Simulation summary

Formula & Symmetry & Functional & Remark & Formation energy [eV per atom] \\
\hline
rhombohedral PbNbVO6 & R3 & PBE+U & - & -2.5 \\
tetragonal Sn2GeSi5 & P-42m & DFT-r2SCAN & - & 0.1 \\
MgGe2O5 & Cmcm & SevenNet-0 (machine-learned potential) & - & -1.9 \\
Ga2PC2 & I4/mmm & DFT-PBEsol & - & 0.9 \\
cubic MgCdCo4O8 & F-43m & revPBE & doubtful: it includes the strain energy of another functional's geometry & -1.1 \\
tetragonal TaNbGa6 & P4/mmm & WC & doubtful: it includes the strain energy of another functional's geometry & -0.3 \\
MoSi2-type Hf2Cu & I4/mmm & DFT-PBE & - & -0.2 \\
KNa2AgO2 & I4mm & MACE-MPA-0+D3(BJ) (machine-learned potential) & - & -1.1 \\
orthorhombic TiMoB3 & Cmcm & DFT-PBEsol & - & -0.7 \\
CsCl-type CuZr & - & DFT-PBE & - & -0.1 \\
Zn2PI & P3m1 & PBE+D3(BJ) & - & -0.3 \\
orthorhombic CaHf2O5 & Cmcm & SevenNet-l3i5 (machine-learned potential) & - & -3.4 \\
orthorhombic BaSrHf2O6 & Amm2 & DFT-PBEsol & - & -3.3 \\
GaAl3S6 & R-3 & DFT-PBEsol & - & -1.0 \\
trigonal TiWN2 & P3m1 & DFT-PBE & doubtful: it includes the strain energy of another functional's geometry & -0.7 \\
trigonal HfVSe4 & P-3m1 & PBE+D3(BJ) & - & -1.0 \\